First-principles data

transition-state theory on r²SCAN+rVV10 gives the reaction O-H* + AlH3(NEtMe2) → O-AlH2(NEtMe2)* + H2 (first ligand exchange) on hydroxylated α-cristobalite SiO2(101) (single silanols, 4.9 OH/nm²) (1.63 nm² cell) (remark: this method missed its lab check on barriers) a log10(k/s⁻¹) from the adsorbed state at 100 °C of 6.0, a log10(k/s⁻¹) from the adsorbed state at 200 °C of 7.3, a log10(k/s⁻¹) from the adsorbed state at 300 °C of 8.1 and a log10(k/s⁻¹) from the adsorbed state at 400 °C of 8.7.
harmonic transition-state theory on optB88-vdW//rev-vdW-DF2 predicts that the elementary step MoOF4* → MoF4* + O* on F-covered Mo(110) with 10.7 preadsorbed F atoms per nm² (1.12 nm² cell) (remark: the same calculation in rev-vdW-DF2 missed its lab check on clean surfaces' barriers; the layer has a lower arrangement that the search missed; the layer rearranges into a higher form than its reference, and a lower one may exist; the barrier may be far too high, as the top wasn't joined to the reactant; no saddle, as the path falls straight to the products; may be too fast, as any rise to the separated fragments isn't counted) has a log10 of the unblocked reaction probability per gas-surface encounter at 300 °C (no blocking by the layer) of 0.0.